DFT results

Crystal  Space group  Theory  Volume per atom [Å^3/atom]
AgZnSeBr  No. 29  r2SCAN+rVV10  25.6
LaSc₂TlN  No. 123  r2SCAN  21.2
Cs₆Tl₂YTe₄F₂₃  No. 10  r2SCAN+rVV10  22.3
YMoO₃  No. 62  r2SCAN+U  12.4
Gd2Mn2O7  P21  r2SCAN  11.2
HfTa₂N₂Se₂  No. 164  r2SCAN  15.7
In₁₉As₁₄Te₇  No. 157  r2SCAN+rVV10  30.4
KGd₃O₂NI₃  No. 12  r2SCAN+rVV10  26.5
KCa2La5Eu4  P-3m1  r2SCAN+rVV10  41.0
IrOsSbTeS₂  No. 29  r2SCAN+rVV10  18.4
YTiSi  No. 139  r2SCAN  20.8
AgTaTeO₆  No. 149  HSE06  14.2